Calculated properties

Within r2SCAN+rVV10, YScSbTe (R3m, rhombohedral) is found to have a CIELAB lightness of 67, an a* of -2, a b* coordinate in CIELAB colour space of 1 and a chroma in the CIE L*a*b* colour space of 2. Within DFT (r2SCAN), Sc2ZnIn3 (Fmmm) is found to have a CIELAB lightness of 77, an a* of 2, a b* coordinate in CIELAB colour space of 2 and a chroma in the CIE L*a*b* colour space of 2. Within DFT (r2SCAN), NbVB4 (P6/mmm, hexagonal) is found to have a CIELAB lightness of 81, an a* of 3, a b* coordinate in CIELAB colour space of 10 and a chroma in the CIE L*a*b* colour space of 10. Within DFT (r2SCAN), CaY2Mg6 (P6/mmm, hexagonal) is found to have a CIELAB lightness of 82, an a* of 1, a b* coordinate in CIELAB colour space of 1 and a chroma in the CIE L*a*b* colour space of 2.